Computed values

r²SCAN run on YPaW2N6 (space group Imm2, No. 44) finished: volume per atom = 12.0 Å³ per atom
r²SCAN run on Mg3(O2)4 (space group R-3m, No. 166) (remark: the magnetic order is undecided) finished: net spin moment = 0.00 μB/atom
r²SCAN run on Tl3AlF6 (space group C2/m) finished: volume per atom = 17.2 Å³ per atom
r²SCAN run on Sc3NiCuSi (space group P21/m, No. 11), non-spin-polarized finished: E_form = -0.52 eV/atom
HSEsol run on Cs2CuSb (space group P3121, No. 152) finished: E_form = -0.35 eV/atom
r²SCAN+D4 run on S2N2 (space group P21/c, No. 14) finished: volumetric mass density = 2.30 g/cm^3, E_compound − E_competing phases = 717 meV atom⁻¹; vs expt.: density = 2.32 g/cm³ ((SN)x polymer)
a study of an altermagnet's splitting in HSE06 (with r²SCAN's k-mesh correction) run on BaCuF5 (space group C2/c, No. 15) finished: average altermagnetic spin splitting (HSE06) = 0.026 eV
r²SCAN run on Y2Rh5B2 (space group R-3m, No. 166), non-spin-polarized finished: volume per atom = 14.7 Å³ per atom